Calculated properties

formula; symmetry; theory; result
CsAgCl2; Cmcm; PBEsol; "softest optical mode frequency at q = 0 (negative if unstable) 32.23 cm^-1; average ε∞ 3.495; static refractive index n(0) averaged over directions 1.869"
HgZn5S3Se3; No. 156; MACE-MPA-0 (machine-learned potential); softest optical mode frequency at q = 0 (negative if unstable) 26.98 cm^-1